r2SCAN ΔSCF predicts that a Zn atom (with a share of the trapped electrons; neighbours O at 1.91, 2.02 and 2.07 Å; nearest metal Zn at 2.58 Å; 1.79 Å from the defect) at an O vacancy (charge 0; the missing O was bonded to 1 In and 3 Zn; nearest metals Zn at 1.7 Å, Zn at 1.8 Å, Zn at 2.1 Å, In at 2.2 Å and Zn at 2.9 Å) in a-InZnO (In:Zn = 1:5) (remark: not checked against measurements; a learned potential made the glass; it may ionize in a larger cell) has a core-level Zn 2p binding-energy shift (relative to its element's mean in the defect-free film) of -0.33 eV.